First-principles data

## monoclinic SrCaVO₃ in P2/m, monoclinic, superlattice, 1/1 stacking
r²SCAN+D3(BJ) results
remark: not the ground state; doubtful: it includes the strain energy of another functional's geometry
formation energy per atom: -2.76 eV/atom

## B1 CaO
r2SCAN meta-GGA results
formation energy per atom: -3.25 eV/atom
lab value: formation enthalpy -635.5 kJ/mol (NaCl type)

## Hf4Ga2BC in R3m, 2 + 2 superlattice
DFT (PBEsol) results
formation energy per atom: -0.60 eV/atom

## Cs2Cd2PSb in P4mm
DFT (PBEsol) results
formation energy per atom: -0.36 eV/atom